Calculated properties

Q: What does optB86b-vdW on r2SCAN geometries give for In diffusion via vacancies in AlTi₂C (space group P6₃/mmc, No. 194) (on the Al sublattice, in a pair with one Al vacancy) (remark: not checked against measurements)?
A: The E_b(solute–vacancy), with E_b > 0 for attraction is 0.10 eV.

Task: estimate the r²SCAN result for Sb diffusion via vacancies in ZrB₂ (space group P6/mmm, No. 191) (on the Zr sublattice, in a pair with one Zr vacancy) (remark: not checked against measurements; may not be converged with the cell's size).
Answer: E_b(solute–vacancy), with E_b > 0 for attraction 0.71 eV

Task: estimate the optB86b-vdW on r2SCAN geometries result for Ge diffusion via vacancies in Ta₂N (space group P3̄1m, No. 162) (on the Ta sublattice, in a pair with one Ta vacancy) (remark: not checked against measurements).
Answer: E_b(solute–vacancy), with E_b > 0 for attraction 1.08 eV

Task: estimate the optB86b-vdW on r2SCAN geometries result for In diffusion via vacancies in Ti₅Si₃ (space group P6₃/mcm, No. 193) (on the Ti sublattice, in a pair with one Ti vacancy) (remark: not checked against measurements).
Answer: E_b(solute–vacancy), with E_b > 0 for attraction 0.28 eV

Task: estimate the RPBE on r2SCAN geometries result for La diffusion via vacancies in Nb₄N₃ (space group I4/mmm, No. 139) (on the Nb sublattice, in a pair with one Nb vacancy) (remark: not checked against measurements).
Answer: E_b(solute–vacancy), with E_b > 0 for attraction 0.09 eV

Task: estimate the optB86b-vdW on r2SCAN geometries result for Sb diffusion via vacancies in AlRh (space group Pm3̄m, No. 221) (starting from Sb_Rh + V_Rh, lowest-energy pair with Sb moved to the Al site) (remark: not checked against measurements; may not be converged with the cell's size; the host rearranges differently round the pair and the lone vacancy).
Answer: E_b(solute–vacancy), with E_b > 0 for attraction 0.18 eV

Task: estimate the PBEsol on r2SCAN geometries result for Zn migration by the vacancy mechanism in Ru2Al3 (space group I4/mmm) (on Ru's site, paired with a vacancy of Ru) (remark: not checked against measurements).
Answer: E_b(solute–vacancy), with E_b > 0 for attraction 0.38 eV

Q: What does PBEsol on r2SCAN geometries give for Na diffusion via vacancies in TiRu (space group Pm3̄m, No. 221) (on the Ru sublattice, in a pair with one Ru vacancy) (remark: not checked against measurements)?
A: The E_b(solute–vacancy), with E_b > 0 for attraction is 0.07 eV.